Computed values

- TaRu3 (space group R-3m), (10-11) surface, ending in half a plane of Ru over 2 Ru and TaRu: r²SCAN work function 4.56 eV
- DyOs2Si2 (space group I4/mmm), (101) surface, ending in Os over Si: r²SCAN work function 4.85 eV
- Co3In2S2 (space group R-3m), (01-12) surface, ending in S over 2 Co: r²SCAN work function 5.55 eV
- tetragonal Cu₃Sr₂O₄Cl₂ (space group I4/mmm), (103) face, Cu termination above O₂Cl: r²SCAN work function 3.57 eV
- hexagonal Al₉IrBa (space group P6₃/mmc), (0001) face, BaIrAl₃ termination above 3 Al: r²SCAN work function 3.80 eV
- Zr3AlN (space group Cmcm), (001) surface, ending in ZrAl over Zr: r²SCAN work function 3.87 eV
- CsCl-type PdZr, (100) face, a half-occupied layer of Pd termination above Zr: r²SCAN work function 4.34 eV
- tetragonal Ti₂Zr₂GeSi (space group P4mm), (001) face, Zr termination above Si: r²SCAN work function 3.32 eV
- La3B2N4 (space group Immm), (011) surface, ending in La over N: r²SCAN work function 2.80 eV
- trigonal In₂AuNi (space group P3̄m1), (101̄0) face, In termination above NiAu: r²SCAN work function 4.01 eV
- NiZnSb (space group F-43m), (111) surface, ending in Sb over Ni: r²SCAN work function 4.75 eV
- orthorhombic Ga₂Sc (space group Cmmm), (001) face, a half-occupied layer of Ga termination above Sc₂Ga: r²SCAN work function 4.01 eV
- ZrRh4Zn2Ga (space group P4/mmm), (100) surface, ending in Rh2ZnGa over ZrRh2Zn: r²SCAN work function 4.64 eV
- orthorhombic Zn₃Ca₂Si (space group Fmmm), (001) face, a half-occupied layer of Ca termination above 2 Zn: r²SCAN work function 3.03 eV
- cubic InAu₂U (space group Fm3̄m), (111) face, a half-occupied layer of In termination above Au: r²SCAN work function 4.30 eV
- Sr3Nb4O12 (space group Im-3), (110) surface, ending in 2 O over Sr2Nb2O2: r²SCAN work function 3.07 eV